* triclinic Ag2Cu3O6 [No. 2]: r²SCAN shear modulus 19 GPa, elastic modulus 51 GPa
* rhombohedral TaZn [No. 166]: r²SCAN E_form -0.12 eV per atom
* cubic Cu2GaGe [No. 225]: r²SCAN magnetic moment per atom 0.00 Bohr magnetons per atom
* rhombohedral ScTi4Co3Pd12 [No. 160]: PBEsol+DMFT at 600 K with a fixed double counting, paramagnetic DMFT spectral gap in the paramagnetic state 0.0 eV, DMFT mass enhancement 1.90, Sommerfeld coefficient γ per formula unit from DMFT 102.7 mJ/(mol K²), largest unscreened (instantaneous) local moment along one axis within DMFT 1.63 Bohr magnetons, max. long-lived local moment m_z (DMFT, PM phase) 0.73 Bohr magnetons
* orthorhombic RbBeSb [No. 62]: r²SCAN V/N 31.7 Å³ per atom
* rhombohedral Be3Al2C3 [No. 166]: r²SCAN+rVV10 E_form -0.21 eV per atom
* hexagonal Ta5CuC4 [No. 194]: r²SCAN bulk elastic modulus 264 GPa
* Ba5Mo2Tc3O15 [P63/mmc]: SCAN crystal density 7.02 g/cm³, D(E_F) 0.19 per eV per atom
* Mg5SiP2 [R-3m]: r²SCAN E_form -0.54 eV per atom
* tetragonal Tl2ZnSnTe4 [No. 121]: r²SCAN+rVV10 V/N 31.7 Å³ per atom
* tetragonal Y2NiBi4 [No. 129]: r²SCAN+rVV10 E_form -0.56 eV per atom
* monoclinic K3BaNb2As4 [No. 8], double counting: fixed, bands: r2scan, kelvin: 600: r²SCAN+DMFT at 600 K with a fixed double counting proportion of states on the magnetic ions at the poorer edge of the DMFT band gap, defined as 0 if the gap is absent or set by a broad band 0.00 %
* cubic Mg3VNiCu (311) surface [No. 216]: r²SCAN E_surf 1.41 J m⁻²
* monoclinic FeCo3Rh4Si4 [No. 6], double counting: fixed, bands: r2scan, kelvin: 600: r²SCAN+DMFT at 600 K with a fixed double counting, paramagnetic DMFT spectral gap in the paramagnetic state 0.0 eV, DMFT mass enhancement 1.44, Sommerfeld coefficient γ per formula unit from DMFT 24.5 mJ/(mol K²), max. long-lived local moment m_z (DMFT, PM phase) 0.58 Bohr magnetons, largest unscreened (instantaneous) local moment along one axis within DMFT 1.77 Bohr magnetons
* monoclinic La2MoO6 [No. 6], no spin: r²SCAN E_form -2.85 eV per atom
* trigonal gallium(I) selenide [No. 164]: r²SCAN+rVV10 V/N 22.9 Å³ per atom
* cubic Mo3Mn (311) surface [No. 225]: r²SCAN work function Φ 3.87 eV
* monoclinic LiCa6Ni5N6 [No. 10]: r²SCAN crystal density 3.89 g/cm³, energy above the convex hull of competing phases -10 meV/atom, cohesive energy per atom 4.45 eV per atom
* orthorhombic SrNb [No. 57]: r²SCAN (remark: the magnetic order is undecided) maximum local magnetic moment 0.07 Bohr magnetons, volume magnetization μ_0M 0.00 T, spin polarization ratio at the Fermi energy (absolute value) 4 %
* tetragonal Co5Al4Si [No. 123]: r²SCAN V/N 11.1 Å³ per atom
* rhombohedral MgZn4Fe2O8 [No. 160]: r²SCAN+U magnetic moment per atom 0.00 Bohr magnetons per atom
* NaLiLu2(NO3)8 [P1]: HSE06 calculated energy gap 5.41 eV
* orthorhombic Sr2RuO5 [No. 62]: r²SCAN crystal density 5.17 g/cm³, energy above the convex hull of competing phases 39 meV/atom, cohesive energy per atom 5.15 eV per atom
* cubic MgMn2Al [No. 225]: r²SCAN crystal density 4.28 g/cm³, energy above the convex hull of competing phases 86 meV/atom, cohesive energy per atom 3.03 eV per atom, D(E_F) 0.51 per eV per atom